wurtzite AlN in P63mc, pair made of S at the N position and Ge at the Al position, charge -1, spin 1/2, about Cs symmetry, nucleus: Al with 4 N at 1.89 to 1.92 Å and 1 Ge at 2.58 Å, 2.58 Å from the atom with the most spin, mean of 2 alike by PBEsol on HSE06 geometries (remark: the isotropic part lacks core polarization) => isotropic ²⁷Al hyperfine coupling a 11.0 MHz, axial ²⁷Al hyperfine coupling b (A∥ = a + 2b) 5.48 MHz